Computed values

Task: estimate the DFT-r2SCAN result for Sc3Pd2PtIn3 (P-62m, no. 189) (remark: metallic, and in good metals electrons carry most of the heat).
Answer: Pugh's ratio B/G 3.41, compressional wave velocity 4.25 km/s, transverse sound velocity 1.95 km/s, Debye sound velocity v_D 2.20 km/s, Debye temp. 243 K and minimum lattice thermal conductivity κ_min 0.63 W m-1 K-1